DFT results

* wurtzite Al0.75Sc0.25N with 12.5% In on the cation sublattice, stress-free, one quasi-random Al30Sc12In6N48 cell: r²SCAN+rVV10 mean Born effective charge of Al, ⊥ c 2.62 e, average Born effective charge of Al, ∥ c 2.73 e, mean Born effective charge of In, ⊥ c 2.70 e, average Born effective charge of In, ∥ c 2.89 e, mean Born effective charge of Sc, ⊥ c 2.99 e, average Born effective charge of Sc, ∥ c 3.26 e